First-principles data

otherwise clean Ge0.875Sn0.125(001)(2×1) of an unrelaxed epilayer lattice-locked to germanium, −1.9% biaxial strain, reaction Cl* + H* → HCl(g) (recombinative desorption) at neighbouring atoms of two dimers in one row (Ge-Cl and Ge-H), 2.56 nm² cell by transition-state theory on HSE06-D3(BJ)//r²SCAN+rVV10 (remark: r2SCAN+rVV10 missed its lab check on barriers; a state with two lone dangling bonds may have a lower, spin-polarized form; one random arrangement of the alloy; the products lie above the transition state; the saddle may be that of another motion) -> common logarithm of the reaction rate constant over the barrier (s⁻¹) at T = 300 °C 1.9, common logarithm of the reaction rate constant over the barrier (s⁻¹) at T = 400 °C 3.8, common logarithm of the reaction rate constant over the barrier (s⁻¹) at T = 500 °C 5.2
4H-SiC (P63mc) with Be on 2.78% of the Si sites (1.3×10²¹ cm⁻³), periodic array of neutral dopants, site beside 4 C (hexagonal), at the undoped r2SCAN lattice, site symmetry 3m, no spin-orbit coupling by TASK on r²SCAN geometries (remark: the same calculation in HSE06 missed its lab check; another form is close in energy, and other methods may prefer it) -> c-axis optical effective mass of the pure host with the Fermi level rigidly shifted to give the same hole density 1.01 mₑ, rigid-band basal-plane (⊥ c) hole optical mass of the dopant-free host at the same carrier concentration 1.10 mₑ